Computed values

Compound, Space group, Functional, Result
KUTaS6, P312, r2SCAN+rVV10, field gradient Vzz (K) -0.65 ×10²¹ V/m²; field gradient's asymmetry (K) 0.00; quadrupole coupling size (K) 0.947 MHz; highest NQR line (K) 0.473 MHz; field gradient Vzz (U) -5.74 ×10²¹ V/m²; field gradient's asymmetry (U) 0.00
triclinic LiAlPO5H, #2, r2SCAN meta-GGA, field gradient Vzz (Li) 0.116 ×10²¹ V/m²; field gradient's asymmetry (Li) 0.79; quadrupole coupling size (Li) 0.112 MHz; highest NQR line (Li) 0.061 MHz; field gradient Vzz (H) 3.67 ×10²¹ V/m²; field gradient's asymmetry (H) 0.08